Calculations on intermetallic Ir2Ni(0 0 1) surface (Pnma) (film 3.9 angstroms in thickness) with HSE yield a net magnetic moment of 0.58 μB/atom.
With HSE, we obtain for intermetallic FeCoSn4(1 0 0) surface (I422) (film 9.5 angstroms in thickness) (remark: doubtful: the cells may be in different spin or electronic states, so their differences needn't come from the stated change) a net magnetic moment of 0.72 μB/atom.
With LDA, we obtain for intermetallic Ir3Co(1 0 0) surface (I4/mmm) (film 7.5 angstroms in thickness) a net magnetic moment of 0.44 μB/atom.
Calculations on intermetallic Co5NiAl2 (Amm2) with GGA-PBEsol yield a net magnetic moment of 0.79 μB/atom.